Simulation summary

O6 Sr1 W2 (C2/m, No. 12) (-0.5% biaxial strain in the (001) plane) was studied in BLYP, where its elastic strain energy equals 0.627 meV/atom and its mean in-plane normal stress in the tension-positive convention equals -1.302 GPa.

Within GGA-PBEsol, K1 Lu2 Nb1 O6 (R3, No. 146) (remark: without LO-TO splitting) is found to have a maximum zone-center phonon frequency (no LO-TO splitting) of 689 1/cm.

Bi1 Sb3 Se1 Te5 (R3m, No. 160) was studied in r2SCAN+D3(BJ), where its lattice parameter a equals 4.266 Å, its c lattice constant equals 61.52 Å, its ρ equals 6.635 g/cm3 and its mean NN distance equals 3.021 Å.

ordered Cd$_{0.8}$Hg$_{0.2}$S (R3m, No. 160) was studied in GGA-PBEsol, where its incompressibility equals 61 GPa.

Within vdW-DF2, Ca2 Cl6 Sr1 (P$\bar{6}$2m, No. 189) is found to have a lowest optical-branch frequency at the BZ center (negative for an imaginary mode) of -83.53 1/cm.

La4YLiS8 (I-4) was studied in HSE, where its volume equals 22.7 Å³/atom.

Within LDA, Hg1 Te1 (Pnma, No. 62) is found to have a highest phonon frequency at q = 0 for the cell used in the calculation of 155.7 1/cm.

Within GGA-PBEsol, Ag1 Cu1 In2 S4 (I$\bar{4}$, No. 82) is found to have a lowest optical-branch frequency at the BZ center (negative for an imaginary mode) of 49.39 1/cm, an average κ$_L$ at 300 K of 3.804 W/m-K, a phonon thermal conductivity along the c-axis at 300 K of 3.635 W/m-K and an average lattice thermal conductivity of the isotopically pure crystal at 300 K of 3.817 W/m-K.

antiperovskite Fe$_3$PdN was studied in r²SCAN, where its lowest optical-branch frequency at the BZ center (negative for an imaginary mode) equals 160.6 1/cm.

Al5 As1 N2 P2 (R3m, No. 160) was studied in r2SCAN+rVV10, where its ΔH$_f$ equals -0.70 eV atom⁻¹.

Within GGA-PBEsol, Hg5SSeTe3 (R3m) (-2% uniaxial strain along [0001]) is found to have a volume of 31.2 Å³/atom.

Hg2 Pb1 S5 Se1 Zn3 (Cm, No. 8) was studied in PET-MAD-S 1.6 (machine-learned potential) (remark: without LO-TO splitting), where its maximum zone-center phonon frequency (no LO-TO splitting) equals 334 1/cm.

Within LDA, Pt2 S1 Se5 Ta1 (P3m1, No. 156) (at 3 GPa) is found to have an electronic DOS in a window of about ±0.2 eV centered on the Fermi energy of 0.334 states/eV per atom.

As4 Li6 Lu1 Y1 (C2/m, No. 12) was studied in PET-OMat-S (machine-learned potential), where its volume equals 17.3 Å³/atom.

WCo3Cu2 (P4/mmm) was studied in r²SCAN (remark: doubtful: it relaxed to a cell whose proportions differ from the given one's by over 8%), where its magnetization M equals 0.88 μB per atom.

Au2 Cu1 Fr1 S2 (C2/m, No. 12) was studied in TASK, where its directionally averaged hole effective mass (harmonic mean) equals 0.606 m_e.